Calculated properties

crystal  system  functional  remark  binding energy of occupied level 22 (counted from the highest, with levels of like energy grouped) [eV]  binding energy of occupied level 23 (counted from the highest, with levels of like energy grouped) [eV]  binding energy of occupied level 24 (counted from the highest, with levels of like energy grouped) [eV]  binding energy of occupied level 25 (counted from the highest, with levels of like energy grouped) [eV]  binding energy of occupied level 26 (counted from the highest, with levels of like energy grouped) [eV]  binding energy of occupied level 27 (counted from the highest, with levels of like energy grouped) [eV]
gaseous SiH2F(NsBu2)  name: (di-sec-butylamino)fluorosilane  G0W0@ωB97X-D3(BJ)//ωB97X-D3(BJ)  not checked against measurements  20.8  21.2  23.3  24.3  25.4  28.0
gaseous SiMe3(hfac)  name: (hexafluoroacetylacetonato)trimethylsilane  G0W0@ωB97X-D3(BJ)//ωB97X-D3(BJ)  not checked against measurements  20.5  21.2  22.2  22.5  23.6  23.8